Calculated properties

* WIn15Sb8P8 in C2: r²SCAN+rVV10 shear elastic modulus 26 GPa, elastic modulus 68 GPa
* CaCuIn3 in Pnma: r²SCAN+rVV10 shear elastic modulus 34 GPa, elastic modulus 86 GPa